Computed values

r2SCAN+SOC gives orthorhombic RuIr3 (space group Cmmm) an electronic density of states near the Fermi level (within about 0.2 eV) of 0.878 states/eV per atom, a Fermi-surface average of vF of 6.359 10⁵ m/s and a total energy with respect to the I4/mmm structure of 8.66 meV/atom. DFT-LDA gives trigonal ordered GeS0.5Se0.5Te (space group P3m1) an electronic density of states near the Fermi level (within about 0.2 eV) of 0.746 states/eV per atom. SCAN predicts that rhombohedral BaMg2Pt (space group R3m) has an electronic density of states near the Fermi level (within about 0.2 eV) of 0.577 states/eV per atom and a Fermi-surface average of vF of 4.830 10⁵ m/s. MS2 gives rhombohedral BaCuZnAl (space group R3m) an electronic density of states near the Fermi level (within about 0.2 eV) of 0.605 states/eV per atom and a Fermi-surface average of vF of 4.545 10⁵ m/s. vdW-DF-cx gives Pt4Pb (space group I4/m) an electronic density of states near the Fermi level (within about 0.2 eV) of 0.866 states/eV per atom. HISS gives tetragonal Cu5AgSi (space group P4/mmm) (at the lattice parameters of Pd5AgSi) an electronic density of states near the Fermi level (within about 0.2 eV) of 0.313 states/eV per atom. HSE06 hybrid DFT gives CaInGa2 (space group Cmcm) an electronic density of states near the Fermi level (within about 0.2 eV) of 0.304 states/eV per atom. GGA-PBEsol gives A15 V3Sn (-1.5% strain applied along the [110] axis) an electronic density of states near the Fermi level (within about 0.2 eV) of 1.543 states/eV per atom, a ΔE vs. the undeformed cell of -0.068 meV/atom and a longitudinal stress in uniaxial tension (+) or compression (−) of -0.423 GPa.